First-principles data

With HSE06, we obtain for a Ga vacancy near the Al2O3/In0.5Ga0.5As(110) interface (9.1 Å into In0.5Ga0.5As from interface 2, lower (110) face of In0.5Ga0.5As against Al2O3, site bonded to 4 As) (remark: one site in one model; a metastable level; this method missed its lab check; includes rebonding) a defect level above the In0.5Ga0.5As VBM for a change of charge from -2 to -1 with atoms frozen in the initial-state geometry of 0.05 eV, a relaxation energy after the vertical transition from charge -2 to -1 of 0.19 eV and a configuration-coordinate difference ΔQ between the -1 and -2 charge states of 11.1 amu^½ Å.